Simulation summary

Compound; Case; Theory; Remark; Atomic s spin population ρs in the PAW sphere [electrons]; p-orbital spin population in the atom's PAW sphere [electrons]; d-orbital spin population in the atom's PAW sphere [electrons]
amorphous mixed oxide of indium, gallium and zinc in the atomic proportions 1:3:6; "Ga atom (neighbours O at 1.79, 1.84, 1.88 and 1.90 Å; nearest metal Zn at 2.75 Å; 6.15 Å from the defect) at an O vacancy holding one H (charge 0; as H on metal; the missing O was bonded to 1 Ga and 3 Zn; nearest metals Ga at 1.8 Å, Zn at 1.9 Å, Zn at 2.2 Å, Zn at 2.7 Å and Zn at 3.3 Å)"; HSE06 on r2SCAN geometries; "a learned potential made the glass; this form is never the stable one in HSE06"; 0.003; 0.003; 0.001